Ag2MgSiS4 (No. 82) by r2SCAN (remark: signs depend on the cell's orientation) -> e14 coefficient 0.39 C/m², e15 coefficient -0.08 C/m², e31 coefficient -0.07 C/m², e36 coefficient 0.19 C/m²
ordered BaZr0.5Ti0.5N2 (No. 99), at 600 K by r2SCAN -> frequency below which phonons contribute 50% of κL 60 cm^-1, frequency below which phonons contribute 90% of κL 428 cm^-1
BaSc2F8 (barium scandium fluoride) (No. 12), at 300 K by r2SCAN -> cutoff frequency for 50% of the phonon heat transport in 100 nm grains 88 cm^-1, cutoff frequency for 90% of the phonon heat transport in 100 nm grains 286 cm^-1
lithium cadmium borate (No. 2) by HSE06 -> electronic dielectric constant 2.98, refractive index (RI) 1.73, birefringence δ 0.089, reflectivity below the band gap 0.071, electronic polarizability 6.25 Å³ per formula unit